Task: estimate the DFT (r2SCAN) result for a silicon substitutional on hafnium complexed with a tantalum substitutional on hafnium (Si_Hf–Ta_Hf) in ordered Hf0.5Zr0.5O2 [Pc, No. 7] (polar o-phase, (001) planes stacked Hf/Zr/Hf/Zr, q = +1).
Answer: Bader atomic charge at a single O site (distance to defect centre: 4.2 Å) -1.31 e, Bader atomic charge at a single Zr site (distance to defect centre: 4.4 Å) 2.67 e and Bader atomic charge at a single Zr site (distance to defect centre: 4.5 Å) 2.69 e

Task: estimate the r2SCAN on r2SCAN+rVV10 geometries result for a surface O atom (bonded to 2 Zn, and to Al of the adsorbate; 0.2 Å above the adsorbate-free surface's top heavy atom) beside the adsorbed product of the step O-H* + AlMe2(OiPr) → O-AlMe(OiPr)* + CH4 on hydroxylated (0001) surface of wurtzite ZnO with 5.6 bridging OH groups per nm² (adsorption density 0.92 nm⁻²) (remark: the slab has an unscreened polarization field; the product may have lower forms).
Answer: ground-state q_Bader(O) -1.45 e and O Bader charge (core-hole state, incl. hole charge) -0.86 e

Q: What does DFT (r2SCAN) give for a boron substitutional on silicon complexed with an oxygen vacancy defect (B_Si–Vac_O) in zircon-type HfSiO4 (charge +1, atom: O with 1 B at 1.38 Å and 2 Hf at 2.21 to 2.40 Å, 1.4 Å from the defect)?
A: The O Bader charge q (ground state) is -1.51 e and the Δq_Bader(O) relative to the pristine bulk is -0.03 e.

Task: estimate the r2SCAN on r2SCAN+rVV10 geometries result for an O atom (in a molecule with no bond to the surface; bonded to H and O; donating an H bond to O; one of 2 alike) of intact adsorbed H2O2 on amorphous InGaZnO4 surface with OH at an areal density of 6.9 nm⁻² (adsorption density 0.86 nm⁻²) (remark: one small patch, and a learned potential made the glass; the surface is metastable, as it has a lower form).
Answer: ground-state q_Bader(O) -0.73 e and spread of the O 1s initial-state shifts across like atoms (highest minus lowest) 0.28 eV

Q: What does DFT (r2SCAN) give for Cl on O's site next to Nb on Zr's site in monoclinic ZrO2 [P21/c] (charge -2, on the O site with 3 Zr at 2.05 to 2.16 Å, atom: O with 3 Zr at 2.04 to 2.28 Å and 1 Nb at 2.23 Å, 2.2 Å from the defect)?
A: The O Bader charge q (ground state) is -1.33 e and the Δq_Bader(O) relative to the pristine bulk is 0.03 e.

Q: What does r2SCAN on r2SCAN+rVV10 geometries give for a surface O atom (bonded to 2 H and Hf; donating 2 H bonds to Cl; 0.2 Å above the adsorbate-free surface's top heavy atom) beside intact adsorbed WCl6 on amorphous HfO2 surface with OH at an areal density of 6.7 nm⁻² (adsorption density 0.84 nm⁻²) (remark: one small patch, and a learned potential made the glass; at best metastable, as a reacted form is lower; a bond of the surface opens)?
A: The ground-state q_Bader(O) is -1.34 e and the O Bader charge (core-hole state, incl. hole charge) is -0.87 e.

Q: What does DFT (r2SCAN) give for an yttrium substitutional on aluminum complexed with a zirconium substitutional on aluminum (Y_Al–Zr_Al) in α-Al2O3 [R-3c, No. 167] (charge state +1)?
A: The mean Bader charge on 3 O atoms at 1.6 Å from the defect centre is -1.54 e, the mean Bader charge on 3 O atoms at 2.8 Å from the defect centre is -1.60 e, the mean Bader charge on 2 Al atoms at 2.9 Å from the defect centre is 2.51 e, the mean Bader charge on 3 O atoms at 3.0 Å from the defect centre is -1.55 e, the mean Bader charge on 3 Al atoms at 3.0 Å from the defect centre is 2.51 e and the mean Bader charge on 3 O atoms at 4.4 Å from the defect centre is -1.67 e.

Q: What does r2SCAN on r2SCAN+rVV10 geometries give for an O atom (in CH3O3S, which has no bond to the surface; bonded to S; accepting an H bond from N; one of 3 alike) of reacted MeSO3H (split into CH3O3S (with no bond to the surface) and H (on N)) on TiN(111) with a full NH adlayer extending the nitrogen sublattice (adsorption density 1.08 nm⁻²) (remark: an idealized termination; other products may be lower; the hole is probably overscreened in this small cell)?
A: The O Bader charge (core-hole state, incl. hole charge) is -0.77 e and the Bader electrons gained by the adsorbate upon core-hole creation (overestimates the charge transfer) is 0.14.

Q: What does DFT (r2SCAN) give for a selenium substitutional on oxygen (Se_O) in beta-Ga2O3 [C2/m, No. 12] (defect charge +2, O site with CN = 3, host d(O–Ga) = 1.84–1.94 Å)?
A: The Bader atomic charge at a single O site (distance to defect centre: 4.4 Å) is -1.29 e and the Bader atomic charge at a single Ga site (distance to defect centre: 4.4 Å) is 1.96 e.

Q: What does r2SCAN on r2SCAN+rVV10 geometries give for a surface O atom (bonded to H and 3 La; 0.5 Å above the adsorbate-free surface's top heavy atom) beside reacted HF (split into F (on La) and H (on O)) on bare hexagonal La2O3(0001) (coverage 0.83 per nm²) (remark: other products may be lower)?
A: The ground-state q_Bader(O) is -1.38 e.

Task: estimate the DFT (r2SCAN) result for Zn on Cu's site next to Zn on Cu's site in Cu2O [Pn-3m] (charge 0).
Answer: mean Bader charge on 4 O atoms at 2.6 Å from the defect centre -1.13 e, mean Bader charge on 4 Cu atoms at 2.6 Å from the defect centre 0.53 e, mean Bader charge on 3 Cu atoms at 3.4 Å from the defect centre 0.55 e, Bader atomic charge at a single Cu site (distance to defect centre: 3.5 Å) 0.55 e and mean Bader charge on 2 Cu atoms at 3.9 Å from the defect centre 0.55 e

Task: estimate the DFT (r2SCAN) result for Mg on Al's site next to a vacancy of O in rhombohedral LaAlO3 [R-3c] (charge -1) (remark: the vacancy's electrons may be shared out unevenly).
Answer: mean Bader charge on 4 O atoms at 2.2 Å from the defect centre -1.53 e, Bader atomic charge at a single La site (distance to defect centre: 2.7 Å) 1.98 e, Bader atomic charge at a single Al site (distance to defect centre: 2.8 Å) 1.66 e, mean Bader charge on 2 La atoms at 2.8 Å from the defect centre 2.02 e, Bader atomic charge at a single La site (distance to defect centre: 2.9 Å) 2.06 e and Bader atomic charge at a single O site (distance to defect centre: 2.9 Å) -1.52 e

Task: estimate the r2SCAN on r2SCAN+rVV10 geometries result for an O atom (in C4H12NO3Si; bonded to 2 O) of the adsorbed product of the step O-SiMe2(NMe2)* + O3 → O-SiMe(NMe2)(OOOMe)* (earlier: SiMe2(NMe2)2 binds at O-H and loses NMe2 as HNMe2) on α-cristobalite SiO2(101) with 4.9 single silanols per nm² (coverage 0.61 per nm²) (remark: the product may have lower forms; less sure, as electrons probably drifted into a level that the hole pulls down).
Answer: O Bader charge (core-hole state, incl. hole charge) 0.00 e and Bader electrons gained by the adsorbate upon core-hole creation (overestimates the charge transfer) 0.10

Task: estimate the DFT (r2SCAN) result for the oxygen interstitial (O_i) in tantalum carbide Ta2C [P-3m1, No. 164] (another low-energy site, O with 6 Ta and 2 C neighbors, 2.17 Å from the nearest ideal Ta lattice position).
Answer: partial charge on oxygen from Bader analysis -1.39 e and oxygen atomic volume V from Bader partitioning 8.3 Å^3

Task: estimate the r2SCAN on r2SCAN+rVV10 geometries result for a surface O atom (bonded to 2 Ta, and to Si of the adsorbate; 1.8 Å below the adsorbate-free surface's top heavy atom) beside reacted SiMe3Cl (split into C3H9Si (on O) and Cl (with no bond to the surface)) on amorphous Ta2O5 surface with OH at an areal density of 4.7 nm⁻² (adsorption density 0.79 nm⁻²) (remark: one small patch, and a learned potential made the glass; the surface is metastable, as it has a lower form; other products may be lower).
Answer: ground-state q_Bader(O) -1.45 e and O Bader charge (core-hole state, incl. hole charge) -0.87 e

Q: What does r2SCAN on r2SCAN+rVV10 geometries give for a surface O atom (bonded to H and 3 Mg, and to Mg of the adsorbate; 0.1 Å above the adsorbate-free surface's top heavy atom; one of 2 alike) beside the adsorbed product of the step O-Mg(C5H5)* + O3 → O-Mg(C5H5O3)* (earlier: MgCp2 binds at O-H and loses Cp as CpH) on hydroxylated MgO(111) (13.1 bridging OH/nm²) (adsorption density 1.09 nm⁻²) (remark: the product may have lower forms)?
A: The ground-state q_Bader(O) is -1.49 e, the O Bader charge (core-hole state, incl. hole charge) is -0.90 e and the spread of the O 1s initial-state shifts across like atoms (highest minus lowest) is 0.22 eV.